Simulation summary

CoGe4Rh2 (C2/m) was studied in r²SCAN, where its volume equals 16 Å³ per atom.
Within r2SCAN+U, Li5MnO4 (P-1) is found to have a volume of 9 Å³ per atom.
PaFe4P12 (Im-3) was studied in r²SCAN, where its volume equals 14 Å³ per atom.
Within r²SCAN, GdInO4Rb2 (P-3m1) is found to have a volume of 17 Å³ per atom.